First-principles data

Crystal; System; Method; Remark; Binding energy (positive if bound) relative to a free NH radical (Fermi level at the VBM of β-Ga2O3) [eV]
V_O+NH defect near the interface of a-Al2O3 on β-Ga2O3(-201); 1.1 Å into the amorphous Al2O3 from interface 1; HISS; "one site in one model; a lower structure may be missing; the passivant doesn't stay bonded at the defect; includes a wider rearrangement of the stack; not checked against measurements"; 9.05